Calculated properties

Crystal & Space group & System & Theory & Result \\
\hline
InV2O5 & Cmcm & - & DFT (r2SCAN) & V/N 12.1 A^3/atom \\
Sr16Si7O29(NO3) & #1 & - & r²SCAN0 & D_calc 4.57 g/cc; decomposition energy ΔEd (compound minus competing phases) 27 meV per atom \\
magnesium germanium diarsenide & #122 & (110) surface & DFT (r2SCAN) & ionization energy 5.44 eV \\
Zr5Ga3C & #193 & (21-30) surface & DFT (r2SCAN) & workfunction 4.49 eV \\
ScTe4 & #124 & - & r²SCAN+rVV10 & D_calc 5.91 g/cc; decomposition energy ΔEd (compound minus competing phases) 67 meV per atom; cohesive energy of the solid 3.50 eV/atom; total density of states (TDOS) at EF 0.36 per eV per atom \\
sulphotsumoite (Bi3Te2S) & - & - & DFT (r2SCAN) & shear modulus μ 14 GPa; elastic modulus (E) 34 GPa \\
Nb3Pt & Fm-3m & (331) surface & DFT (r2SCAN) & surface energy γ 2.36 J m⁻² \\
NiZr2Te4 & #164 & - & r²SCAN+rVV10 & D_calc 7.03 g/cc; decomposition energy ΔEd (compound minus competing phases) 138 meV per atom; cohesive energy of the solid 4.62 eV/atom; total density of states (TDOS) at EF 0.25 per eV per atom \\